DFT results

Compound	Symmetry	System	Functional	Remark	Result
ZrGe2	Cmcm	interstitial O	r²SCAN	sensitive to the k-mesh	binding energy of one added O atom 1.28 eV
hcp Co	No. 194	O_i	r²SCAN	-	binding energy of one added O atom 0.50 eV; volume that one added O atom takes up 12.7 Å³; change of the cell's net moment with one O atom added 2.73 μB
tetragonal Ti-Cu compound Ti3Cu2	No. 139	O_i	r²SCAN	-	binding energy of one added O atom 5.95 eV; volume that one added O atom takes up 3.0 Å³; change of the cell's net moment with one O atom added 0.00 μB
monoclinic Sc6CN2	No. 12	O_i	r²SCAN	-	binding energy of one added O atom 6.83 eV; volume that one added O atom takes up -6.3 Å³; change of the cell's net moment with one O atom added 0.00 μB
monoclinic magnesium aluminum oxide (MgAl6O10)	No. 8	O_i	r²SCAN	-	binding energy of one added O atom -1.99 eV; volume that one added O atom takes up 6.8 Å³; change of the cell's net moment with one O atom added 0.00 μB
PtB	R-3m	interstitial O	r²SCAN	with the framework broken	binding energy of one added O atom 0.53 eV
D8m V5Si3	-	O_i	r²SCAN	-	binding energy of one added O atom 1.72 eV; volume that one added O atom takes up 10.0 Å³; change of the cell's net moment with one O atom added 0.00 μB
Sr6ZnHf(BO3)6	R-3	interstitial O	r²SCAN	-	binding energy of one added O atom -1.00 eV; volume that one added O atom takes up 17.6 Å³; change of the cell's net moment with one O atom added 0.00 μB
tetragonal hafnium zirconium nitride (HfZr4N5)	No. 87	O_i	r²SCAN	sensitive to the k-mesh	binding energy of one added O atom 0.99 eV
tetragonal GeSiS4	No. 82	O_i	SCAN	-	binding energy of one added O atom 1.00 eV; volume that one added O atom takes up 19.6 Å³; change of the cell's net moment with one O atom added 0.00 μB
tetragonal Hf4CN	No. 109	O_i	r²SCAN	-	binding energy of one added O atom 4.83 eV; volume that one added O atom takes up -0.5 Å³; change of the cell's net moment with one O atom added 0.00 μB
trigonal mercury bismuth arsenide (HgBiAs)	No. 156	O_i	r2SCAN+rVV10	-	binding energy of one added O atom 1.18 eV; volume that one added O atom takes up 17.0 Å³; change of the cell's net moment with one O atom added 0.00 μB
murdochite-type Ni6MnO8	Fm-3m	interstitial O	r2SCAN+U	-	binding energy of one added O atom -1.90 eV; volume that one added O atom takes up 10.4 Å³; change of the cell's net moment with one O atom added 0.00 μB; size of the change of volume on adding one O atom 10.41 Å³
ScNbP	Pnma	interstitial O	r²SCAN	-	binding energy of one added O atom 4.09 eV; volume that one added O atom takes up 9.6 Å³; change of the cell's net moment with one O atom added 0.00 μB
cubic yttrium silicide (Y4Si3)	No. 220	O_i	r²SCAN	-	binding energy of one added O atom 3.83 eV; volume that one added O atom takes up 9.4 Å³; change of the cell's net moment with one O atom added 0.00 μB
rhombohedral Mo-Ga compound Mo8Ga41	No. 148	O_i	r²SCAN	-	binding energy of one added O atom 2.78 eV; volume that one added O atom takes up 12.8 Å³; change of the cell's net moment with one O atom added 0.00 μB
trigonal iridium germanide (IrGe4)	No. 152	O_i	r²SCAN	-	binding energy of one added O atom 1.60 eV; volume that one added O atom takes up 7.7 Å³; change of the cell's net moment with one O atom added 0.00 μB
tetragonal In2Se2S	No. 109	O_i	r2SCAN+rVV10	-	binding energy of one added O atom 0.76 eV; volume that one added O atom takes up -22.8 Å³; change of the cell's net moment with one O atom added 0.00 μB
D022 TiAl3	I4/mmm	interstitial O	r²SCAN	-	binding energy of one added O atom 2.23 eV; volume that one added O atom takes up 6.6 Å³; change of the cell's net moment with one O atom added 0.00 μB
cubic Fe-Pd compound Fe3Pd	No. 225	O_i	r²SCAN	with a doubt in its output	binding energy of one added O atom 0.91 eV
triclinic zirconium nitride (Zr15N16)	No. 2	O_i	r²SCAN	-	binding energy of one added O atom 1.08 eV; volume that one added O atom takes up 12.0 Å³; change of the cell's net moment with one O atom added 0.00 μB
orthorhombic gadolinium iron oxide (Gd3FeO6)	No. 36	O_i	r²SCAN	-	binding energy of one added O atom -0.62 eV; volume that one added O atom takes up 3.4 Å³; change of the cell's net moment with one O atom added 2 μB
orthorhombic Co-Ni compound Co7Ni3	No. 38	O_i	r²SCAN	-	binding energy of one added O atom 0.38 eV; volume that one added O atom takes up 9.4 Å³; change of the cell's net moment with one O atom added 0.86 μB
ScSi3	Cmcm	interstitial O	r²SCAN	-	binding energy of one added O atom 2.45 eV; volume that one added O atom takes up 14.1 Å³; change of the cell's net moment with one O atom added 0.00 μB
monoclinic magnesium carbide (Mg2C3)	No. 12	O_i	r²SCAN	-	binding energy of one added O atom 1.70 eV; volume that one added O atom takes up 11.9 Å³; change of the cell's net moment with one O atom added 0.00 μB
rhombohedral scandium iridium oxide (Sc6IrO12)	No. 148	O_i	r²SCAN	-	binding energy of one added O atom -1.50 eV; volume that one added O atom takes up 9.7 Å³; change of the cell's net moment with one O atom added 0.00 μB
monoclinic titanium tantalum carbide (TiTa2C2)	No. 15	O_i	r²SCAN	-	binding energy of one added O atom 4.17 eV; volume that one added O atom takes up 0.4 Å³; change of the cell's net moment with one O atom added 0.00 μB
tetragonal Cd2TeSe	No. 115	O_i	r2SCAN+rVV10	-	binding energy of one added O atom 0.20 eV; volume that one added O atom takes up 7.9 Å³; change of the cell's net moment with one O atom added 0.00 μB
BaCu10P4	C2/m	interstitial O	GGA-PBEsol	-	binding energy of one added O atom 1.85 eV; volume that one added O atom takes up 12.2 Å³; change of the cell's net moment with one O atom added 0.00 μB
trigonal zirconium nitride (Zr6N)	No. 162	O_i	r²SCAN	-	binding energy of one added O atom 6.23 eV; volume that one added O atom takes up 0.8 Å³; change of the cell's net moment with one O atom added 0.00 μB
orthorhombic zinc zirconium nitride (ZnZr6N4)	No. 63	O_i	r²SCAN	-	binding energy of one added O atom 4.13 eV; volume that one added O atom takes up 6.3 Å³; change of the cell's net moment with one O atom added 0.00 μB
Fe7Ni3	C2/m	interstitial O	r²SCAN	-	binding energy of one added O atom 0.89 eV; volume that one added O atom takes up 10.8 Å³; change of the cell's net moment with one O atom added 0.22 μB